First-principles data

Compound & Symmetry & System & Method & Remark & Result \\
\hline
MoMgSe₄ & P2/c & - & AM05 & doubtful: it includes the strain energy of another functional's geometry & ΔEf -0.41 eV/atom \\
USbBi & P4/nmm & +2.4% biaxial strain in the (001) plane & LDA & - & theoretical electronic band gap 0.00 eV \\
C₁₈H₈N₄O₂ & C2/m & external pressure of 1.5 GPa & DD-r2SCANH & - & theoretical electronic band gap 3.65 eV \\
Mg2Ti4CN & P-3m1 & -3% uniaxial strain along [0001], other dimensions held & rMS-RPBEl & - & theoretical electronic band gap 0.00 eV \\
C₅P₄ & R3c & - & rev-vdW-DF2 & without LO-TO splitting & highest optical phonon frequency at Γ 1503 1/cm \\
Sr₂CdPBi & Cmc2₁ & - & PBEsol & doubtful: the gap is so narrow that the bands may be inverted & electron band mass 0.06 mₑ \\
C₃H₃N₇S₃ & P1̄ & - & PBEsol+D3 & doubtful & hole effective mass mh* harmonically averaged over directions 6.364 mₑ \\
VCrPt6 & P-6m2 & - & r2SCAN & doubtful: two programs disagree under PBEsol & avg. NN distance rNN 2.731 Å \\